First-principles data

With MACE-MPA-0 (machine-learned potential), we obtain for Ta₂V₂CN₃ (Pmm2, orthorhombic) an atomic volume of 10.1 A^3/atom.
With AM05, we obtain for Pt4Al3GaGe4 (P-43m) an atomic volume of 17.3 A^3/atom.